Computed values

MnFeRhGe (Pmn21) by r²SCAN => enthalpy of formation -0.25 eV per atom
Sc6IrPt5 (Cmmm) by r²SCAN => enthalpy of formation -1.26 eV per atom
Ba2GeS5 (Cm) by r2SCAN+rVV10 => enthalpy of formation -1.43 eV per atom
HfAg5 (C2/m) by r²SCAN => enthalpy of formation 0.07 eV per atom
CaCu4Ga (P-6m2) by r²SCAN => enthalpy of formation -0.21 eV per atom
Co4Ni7Rh (P-1) by r²SCAN => enthalpy of formation 0.00 eV per atom
LaCe2Cu2Al7 (R-3m) by r²SCAN => enthalpy of formation -0.51 eV per atom
Ac2Mn2O3Se2 (I4/mmm) by r²SCAN => enthalpy of formation -2.53 eV per atom
Mn2Pd8As (P4/mmm) by r²SCAN => enthalpy of formation -0.41 eV per atom
LaNb2Fe9 (R-3m) by r²SCAN => enthalpy of formation 0.07 eV per atom
KTlAl2Cl8 (R-3) by r2SCAN+rVV10 => enthalpy of formation -1.89 eV per atom
LaZnGe (P63/mmc) by r²SCAN => enthalpy of formation -0.80 eV per atom
MnSe5 (P2/m) by r2SCAN+rVV10 => enthalpy of formation -0.24 eV per atom
Na2Mg2Fe2(SO4)3(SeO4)3 (R3) by r2SCAN+U => enthalpy of formation -1.63 eV per atom
Fr2BaZn3F12 (R-3m) by r²SCAN => enthalpy of formation -2.70 eV per atom
RhPd2Pt3 (P4/mmm) by r²SCAN => enthalpy of formation -0.04 eV per atom